Calculated properties

[LDA] trigonal In3BN2P2 [P3m1], pressure: 6 GPa: calculated energy band gap = 0.00 eV
[PBEsol+DMFT] VPtGa [Cmcm], -4.5% uniaxial strain along [010], other dimensions held: calculated energy band gap = 0.00 eV
[PBEsol+DMFT] cubic ordered CoSi1.5Ge0.5 [Pn-3m]: calculated energy band gap = 0.00 eV
[r2SCAN] BiSbSeTe2, 2D sheet: calculated energy band gap = 1.01 eV
[GW (G₀W₀@PBEsol)] orthorhombic ordered In0.5Ga0.5S0.5Se0.5 [Pmn21]: calculated energy band gap = 2.23 eV
[HSE06] rhombohedral Ti-V-Mo-Mn compound Ti3V3MoMn [R-3]: calculated energy band gap = 0.00 eV
[PBEsol] tetragonal Sr2OTe [P4/nmm], pressure: 2 GPa: calculated energy band gap = 1.75 eV
[DD-PBE0] tetragonal BeCaO2 (beryllium calcium oxide) [I-42d]: calculated energy band gap = 7.62 eV
[HSEsol] orthorhombic LaScO2Se [Cmcm]: calculated energy band gap = 3.04 eV
[AM05] orthorhombic ordered Cd0.75Hg0.25Se [Pmm2] (remark: doubtful: the gap is so narrow that the bands may be crossed or inverted): calculated energy band gap = 0.11 eV
[MS-B86bl] hexagonal Hf2ZrMo3N6 (hafnium zirconium molybdenum nitride) [P-62m]: calculated energy band gap = 0.00 eV
[HSE06] BaLaNiRuO6 [I-4] (remark: doubtful: the run may have ended in a false, metastable or unconverged electronic or spin state): calculated energy band gap = 1.44 eV
[PBEsol] cubic Ba2FePtO6 (barium iron platinum oxide) [Fm-3m], under biaxial strain of +1.6% in the (110) plane: calculated energy band gap = 0.00 eV
[DD-r²SCANH] SiH3F [P21/c]: calculated energy band gap = 10.51 eV
[sX-LDA] Cs2HfBr5I [I4mm]: calculated energy band gap = 3.30 eV
[HSE12s] rhombohedral Sc-Pt-Au-Ga compound Sc4PtAu2Ga [R-3m], lattice parameters set to Sc4PtCu2Ga values: calculated energy band gap = 0.00 eV